First-principles data

With PET-OMat-S (machine-learned potential), we obtain for MgZn3S2Se2 (space group Pm) a maximum zone-centre vibrational frequency of the computational cell of 338.3 cm^-1 and a ΔE_mix vs. Pmn21 Zn2SSe and Pmn21 Mg2SSe of -1.888 meV/atom.